First-principles data

Calculations on Ta(NMe2)5 adsorbed on Si(100)-(2×1), with one Cl on each dimer atom (coverage 0.85 per nm², intact) with r²SCAN+rVV10 (remark: the gap nearly closes, so it's sensitive to the cell and method) yield a shortest adsorbate-surface H(ads)···Cl(surf) contact (non-bonded) of 2.72 angstrom and a largest-magnitude change in Ta-N bond length on adsorption (signed) of 0.012 angstrom.